Calculated properties

zirconium carbide (ZrC) in No. 225, silicon diffusion by exchange with a vacancy, substitutional on the C site, paired with V_C
functional: DFT (r2SCAN)
Bader charge on Si at the saddle point: -0.36 e
magnetic moment of Si at the transition state: 0 Bohr magnetons
relaxation volume ΔV_rel at the transition state: 16.4 Å3
nearest silicon-carbon distance at the transition state: 2.09 Å
nearest silicon-zirconium distance at the transition state: 2.35 Å

trisilylamine adsorbed on Ge(100)-(2×1), with one OH and one H on each dimer, and every OH on the same side of the row, molecular adsorbate, areal density 0.78 nm⁻²
functional: rev-vdW-DF2//r2SCAN+rVV10
remark: not checked against measurements; at best metastable, as a reacted form is lower in r2SCAN+rVV10
adsorption energy (negative if bound): -0.57 eV

clean Al(111), surface Al atom (bonded to 9 Al, and to O of the adsorbate; level with the adsorbate-free surface's top heavy atom; one of 4 alike) beside the adsorbed product of the step O2 → O* + O* (O2 dissociates at its O-O bond), coverage 0.91 × 10¹⁴ cm⁻²
functional: r2SCAN+rVV10
remark: the product may have lower forms
shortest Al–Al bond length: 2.76 Å
max. Al-Al bond distance: 3.00 Å
surface–adsorbate Al–O bond length: 1.84 Å

cadmium sulphide (CdS) in No. 186, B4 structure, fully relaxed (pure) shear in the (10-10)[-12-10] system
functional: DFT (PBEsol)
remark: not checked against measurements
engineering shear strain at peak shear stress: 24.5 %

gaseous WF3Cl2, name: dichlorotrifluorotungsten
functional: G0W0@ωB97X-D3(BJ)//ωB97X-D3(BJ)
remark: not checked against measurements
binding energy of occupied level 1, counted from the highest, with levels of like energy grouped: 9.2 eV
binding energy of occupied level 2, counted from the highest, with levels of like energy grouped: 11.9 eV
binding energy of occupied level 3, counted from the highest, with levels of like energy grouped: 12.3 eV
binding energy of occupied level 4, counted from the highest, with levels of like energy grouped: 13.1 eV
binding energy of occupied level 5, counted from the highest, with levels of like energy grouped: 13.4 eV
binding energy of occupied level 6, counted from the highest, with levels of like energy grouped: 13.4 eV

the gas-phase protolysis Ta(OH)Cl4 + H2O → Ta(OH)2Cl3 + HCl
functional: ωB97X-D3(BJ)
entropy of activation at 298 K and 1 bar (singlet pathway, from separated reactants): -153.1 J/(mol K)
zero-point energy of the singlet transition state relative to the separated reactants: -3.3 kJ mol⁻¹

TiSi2 in Cmcm, Ir migration by the vacancy mechanism, on Ti's site, paired with a vacancy of Ti, axes a < c < b
functional: optB86b-vdW on r2SCAN geometries
remark: not checked against measurements
solute–vacancy binding enthalpy at 0 K (positive when the pair is bound): 0.16 eV

reaction Si3H8* → SiH3SiH2* + SiH3* on Co/Si-terminated CoSi(100) precovered with 1.3 iPr-amd per nm², 1.56 nm² cell, iPr-amd: N,N'-diisopropylacetamidinate
functional: harmonic transition-state theory on RPBE//rev-vdW-DF2
log₁₀(k_−1/s⁻¹), reverse step, per site with θ = 1 for each reacting adsorbate, T = 300 °C: 1.2
log10 of the reactive sticking coefficient at 300 °C, neglecting site blocking by the layer: -1.3

the reaction CH2CH2CO* + O* → CHCH2CO* + OH* on Ir(100)
functional: optB88-vdW//rev-vdW-DF2
remark: the same calculation in rev-vdW-DF2 missed its lab check
activation energy E_a (reference: reactants adsorbed separately): 1.12 eV

O vacancy in the interfacial region between HfO2 and the Ga-terminated GaAs(001) substrate, 0.4 Å into the amorphous HfO2 from interface 2, the lower cation-terminated (001) face of GaAs against HfO2, at a site bonded to 2 Ga + 1 Hf
functional: TASK
remark: one site in one model; the same calculation in HSE06 missed its lab check
U_eff (q = 0): 2.26 eV
U_eff (q = -1): -0.11 eV

θ-aluminum oxide, Mg_Al–V_Al, charge -1, spin 3/2, on the Al site with 4 O at a mean 1.77 Å and the Al site with 6 O at a mean 1.93 Å, about Cs symmetry, nucleus: O with 3 Al at 1.93 to 1.97 Å, 8.94 Å from the atom with the most spin
functional: hybrid DFT (HSE06)
remark: the ground state is unsure
¹⁷O HFC principal value A_ii (lowest in magnitude): 22.7 MHz
¹⁷O HFC principal value A_ii (second largest in magnitude): 22.8 MHz
¹⁷O A-tensor eigenvalue of largest magnitude: -104 MHz
core correction A_1c to the ¹⁷O Fermi-contact hyperfine coupling: 35.3 MHz

O interstitial near where HfO2 meets the (0001) face of GaN, 3.5 Å into the amorphous HfO2 from interface 1, the Ga face, (0001), of GaN against HfO2, bonded to 3 Hf + 1 O at charge 0, bonded to 4 Hf at charge -2, Fermi level at the VBM of GaN, against O2 molecules
functional: hybrid DFT (HSE06)
remark: one site in one model; includes a wider rearrangement of the stack; not converged with the cell's size; not checked against measurements
formation energy of the defect with charge q = 0: 1.00 eV
formation energy of the defect with charge q = -2: 2.36 eV

sulfur substituting for silicon at the (211) twin boundary in C11b WSi2, solute on the Si site 3.4 Å away from the interface plane, boundary area of 0.85 nm² per solute atom
functional: DFT (r2SCAN)
remark: not checked against measurements
segregation energy from substitutional solution in the WSi2 bulk (negative when the solute is bound): -0.20 eV

amorphous In-Ga oxide (In:Ga = 1:5), O atom (of a hydroxyl; neighbours Ga at 1.84 Å (which has 4 O), Ga at 1.95 Å (4 O); H at 1.002 Å; 1.0 Å from the defect) at an O vacancy holding two H (charge +2; as one H on metal and a hydroxyl; the missing O was bonded to 3 Ga; nearest metals Ga at 1.8 Å, Ga at 2.1 Å, Ga at 2.1 Å, Ga at 3.1 Å and Ga at 3.6 Å)
functional: DFT (r2SCAN)
remark: such values missed their lab check; a learned potential made the glass
C_Q(¹⁷O): 7.30 MHz
η (EFG): 0.39

TiN(100) with one Ti at 0.2 Å depth replaced by Si
functional: BEEF-vdW on rescaled rev-vdW-DF2 geometries
remark: the same calculation in rev-vdW-DF2 missed its lab check on pure metals; reference state: run without spin, though it may be magnetic
seg. energy (ref. like site at depth 4.2 Å, negative favors this site): -0.23 eV

(V_O + H) near the interface of Al0.25Ga0.75N(0001) with overlying Al2O3, 0.8 Å inside the a-Al2O3 layer, measured from interface 1 with the Ga-face (0001) of Al0.25Ga0.75N
functional: DFT (r2SCAN)
remark: one site in one model; shallow levels aren't counted; the passivant doesn't stay bonded at the defect; a nearby site is lower; a lower state of another sort isn't counted
stable charge state q at E_F = E_V (Al0.25Ga0.75N): 3 e
q (E_F at Al0.25Ga0.75N CBM): 1 e

interstitial-type O defect near the boundary of non-crystalline Al2O3 on non-crystalline In3GaZn2O8, 2.4 Å into the amorphous In3GaZn2O8 from interface 1, bonded to 2 Ga + 1 O at charge +2, bonded to 2 Ga + 1 Zn at charge -2, Fermi level at the VBM of amorphous In3GaZn2O8, against O2 molecules
functional: HISS
remark: one site in one model; the defect moves or rebonds away from this site; not checked against measurements
formation energy of the defect with charge q = +1: -0.45 eV
formation energy of the defect with charge q = 0: 1.09 eV

amorphous InGaZnO_x (In/Ga/Zn molar ratio 5/1/6), In atom (with a share of the trapped electrons; neighbours O at 2.07, 2.16, 2.24 and 2.38 Å; nearest metal In at 2.90 Å; 3.94 Å from the defect) at interstitial H (charge -1; as a hydroxyl; nearest metals Zn at 2.3 Å, Zn at 2.4 Å, Zn at 2.5 Å, In at 2.9 Å and Zn at 2.9 Å)
functional: HSE06 ΔSCF on r2SCAN geometries
remark: not checked against measurements; a learned potential made the glass; it may ionize in a larger cell; metals trap two of the electrons, and in HSE06 such forms are almost never as stable as charge +1; includes a lasting rearrangement of the glass; without the cell's charged background, about 0.2 eV higher per unit of positive charge
XPS chemical shift ΔE_b of the In 3d level relative to its mean in the defect-free film: -0.80 eV

ordered Ga0.875Al0.125As in No. 216, Mn_Ga, ordered alloy, lattice site 4a, coordination shell As ×4 at avg. 2.46 Å, best-case growth for forming this defect, Δμ(Mn) = -1.03 eV, Δμ(Ga) = -0.9 eV w.r.t. the pure elements
functional: r2SCAN with HSE06 band edges
remark: not checked against measurements
E_form at the VBM (q = 0): 1.07 eV
E_form at the VBM (q = -1): 1.36 eV
formation energy with the Fermi level at midgap: 0.62 eV

amorphous In-Ga mixed oxide with a molar In-to-Ga ratio of 1:1, O atom (bonded to 3 In; 2.88 Å from the defect) at an O vacancy holding two H (charge 0; as two H on metals; the missing O was bonded to 3 In and 1 Ga; nearest metals In at 1.9 Å, In at 2.1 Å, Ga at 2.4 Å, In at 2.5 Å and In at 3.9 Å)
functional: HSE06 on r2SCAN geometries
remark: such values missed their lab check; a learned potential made the glass
C_Q(¹⁷O): 5.09 MHz

cuprite (copper(I) oxide), Na_Cu–Na_Cu, charge 0, atom: O with 3 Cu at 1.83 to 1.86 Å and 2 Na at 2.20 to 2.41 Å, 1.8 Å from the defect
functional: r2SCAN ΔSCF
remark: such values missed their lab check
ΔE_B(O 1s) relative to the perfect crystal: -0.63 eV
initial-state component of the oxygen 1s XPS chemical shift, referenced to the defect-free host: -0.69 eV
final-state contribution to the O 1s core-level shift relative to the perfect crystal: 0.06 eV

clean (-111)-oriented monoclinic HfO2 surface, I atom (in I3Ti; bonded to Ti) of reacted TiI4 (split into I3Ti (on Hf and O) and I (on Hf)), coverage 0.76 × 10¹⁴ cm⁻²
functional: HSE06 ΔSCF on r2SCAN+rVV10 geometries
remark: not checked against measurements; other products may be lower
core-level I 3d5/2 binding-energy shift (relative to I bonded to Ti in gaseous titanium tetraiodide): -2.00 eV

Ca/1H-MoSe2 free-standing monolayer with a four-Se vacancy cluster made of two adjacent empty columns (one Ca atom)
functional: rev-vdW-DF2 on r2SCAN+rVV10 geometries
remark: the same calculation in r2SCAN+rVV10 missed its lab check
adsorption energy at the most stable site, relative to the isolated atom (positive = bound): 4.24 eV
penetration transition-state energy vs. free atom: -2.83 eV
ΔE_min (ref. adatom on pristine sheet): -3.22 eV
energy at the through-sheet saddle point with respect to an adatom on the defect-free sheet: -1.81 eV

amorphous InGaZnO_x (In/Ga/Zn molar ratio 2/1/2), In atom (bonded to 5 O; 3.98 Å from the defect) at an O vacancy holding two H (charge 0; as two H on metals; the missing O was bonded to 1 In, 1 Ga and 1 Zn; nearest metals Ga at 1.7 Å, Zn at 2.1 Å, In at 2.2 Å, Zn at 3.4 Å and Ga at 3.5 Å)
functional: DFT (r2SCAN)
remark: not checked against measurements; a learned potential made the glass; with the core hole its sign may differ
initial-state contribution to the In 1s binding energy shift from the average over In atoms in the defect-free film: 0.01 eV
In 1s binding energy shift without final-state effects, relative to the same atom in the absence of the defect: 0.04 eV

carbon (C) in No. 227, W_C, charge -1, spin 1/2, about D2d symmetry, nucleus: C with 4 C at 1.54 to 1.56 Å, 2.96 Å from the atom with the most spin, mean of 4 alike
functional: DD-PBE0 on HSE06 geometries
carbon-13 contact hyperfine coupling: 2.88 MHz
dipolar ¹³C hyperfine coupling constant T (A∥ = a_iso + 2T): 0.71 MHz
atomic spin population (Voronoi partitioning): 0.005 electrons

tetragonal PTO, Ag_i, chemical potentials referenced to the elemental phases
functional: hybrid DFT (HSE06)
remark: a lower state may be missing; not checked against measurements
formation energy with the Fermi level at midgap: 3.31 eV
q minimizing the formation energy E_f(q) at E_F = E_g/2 above the VBM: 1 e
E_form at the VBM (q = +3): 0.66 eV
E_form at the VBM (q = +1): 1.76 eV

(2×2)-O/Ru(0001) (0.25 ML, hcp hollow), Zn atom (bonded to 2 C, and to Ru of the surface) of intact adsorbed ZnEt2, coverage 0.57 × 10¹⁴ cm⁻²
functional: r2SCAN ΔSCF on r2SCAN+rVV10 geometries
remark: its lab check passed, but had no case like this; its calibration, in a metal, may not carry over; at best metastable, as a reacted form is lower
BE(Zn 2p3/2) relative to the Fermi edge with single-line experimental calibration: 1021.33 eV

GeSe2 (amorphous), reaction Se-Se + HBr → Se-Br + H-Se of one molecule with one Se-Se bond, at one 2.35 Å bond picked as typical, with the attacked Se bonded to 1 Se and 1 Ge, and the leaving Se to 1 Se and 1 Ge at an angle of 91° to the bond, with the molecule beside it, before it reacts
functional: r2SCAN+rVV10
remark: a learned potential made the glass
Se(attacked)–Se(leaving) distance: 2.35 Å
Se–Br_mol distance at the attacked Se: 5.10 Å
internuclear distance r from the transferred H to the Br of the attacking molecule: 1.47 Å
r(leaving Se···transferred H): 3.44 Å

wurtzite aluminum nitride in No. 186, Sc_Al–V_N, charge -2, spin 1/2, about C1 symmetry, nucleus: N with 4 Al at 1.86 to 1.97 Å, 3.53 Å from the atom with the most spin
functional: DD-PBE0 on HSE06 geometries
isotropic part of the nitrogen-14 hyperfine tensor: 26.3 MHz
¹⁴N anisotropic hyperfine constant b (A∥ = a + 2b): 2.26 MHz
atomic spin population (Voronoi partitioning): 0.058 electrons

TiC(110)/w-AlN(0001)/TiC(110) heterostructure under short-circuit boundary conditions, 8 cation planes thick, rock-salt TiC strained to fit the film, single domain, planes counted from the interface that the polarization points away from
functional: r2SCAN+rVV10
remark: not checked against measurements; an electrode reconstructed; an interface reacted
layer-averaged cation Bader charge (cation layer 1): 2.38 e
layer-averaged cation Bader charge (cation layer 2): 2.40 e
layer-averaged cation Bader charge (cation layer 3): 2.40 e
layer-averaged cation Bader charge (cation layer 4): 2.40 e
layer-averaged cation Bader charge (cation layer 5): 2.40 e
layer-averaged cation Bader charge (cation layer 6): 2.40 e

AlSb in F-43m, H on Sb's site, neutral, H relaxed off the site, like an interstitial beside a vacancy, 1e20 defects/cm³
functional: r2SCAN + T-matrix and Boltzmann transport
remark: this method missed its lab check; rough, as an atom is too loosely held to be harmonic
lattice thermal conductivity κ_L at 300 K in the mass-only approximation for defect scattering: 31.0 W m⁻¹ K⁻¹
lattice thermal conductivity at 300 K with defect scattering from force-constant changes only: 11.2 W m⁻¹ K⁻¹

4H-SiC in P63mc, Zn on C's site, 4H polytype, hexagonal (h) C site, neutral, 2 unpaired electrons
functional: PBEsol (partly with r2SCAN force constants) + T-matrix
remark: not checked against measurements; leaves out scattering by the defect's spin or reorientation; from a small supercell, whose images affect the defect strongly; sensitive to a small gap between the defect's levels
f_res,min from the phonon scattering phase shifts, sharp or broad resonance: 3.5 THz